DFT results

H_i in a-In-Ga-Sn-O (In:Ga:Sn = 4:1:1), E_F − E_CBM = 0, Δμ = 0 with respect to ½H₂
functional: HSE06
remark: a learned potential made the glass; not checked against measurements
spread (σ) between samples of the formation energy at the lowest-energy site, charge state +1: 0.08 eV
sample-to-sample standard deviation of the defect formation energy at the lowest-energy site (q = -1, only hydride configurations counted at q = -1): 0.19 eV